CdCu7O8 (P3m1) was studied in r²SCAN, where its volume per atom equals 11.7 Å³ per atom.
Within GGA-PBEsol, Cr4Mg2CAs (P-3m1) is found to have a density of 5.456 g/cc, an avg. NN distance rNN of 2.342 Å, a unit cell dimension a of 2.851 Å, a lattice parameter c of 14.85 Å and a Mg-site bond length averaged over the 12 nearest neighbours of 2.840 Å.
PdTe2Br6 (P-1) was studied in HSE06+D3 (remark: doubtful: it relaxed to a cell whose proportions differ from the given one's by over 8%), where its calculated min. direct gap equals 2.651 eV, its polycrystalline shear modulus in the Voigt-Reuss-Hill approximation equals 3.44 GPa, its E_Hill equals 8.81 GPa and its Poisson's ratio (Voigt–Reuss–Hill average) equals 0.282.
Within BLYP, SrPdCu4 (P-6m2) (remark: doubtful: it includes the strain energy of another functional's geometry) is found to have an E_f of -0.29 eV per atom.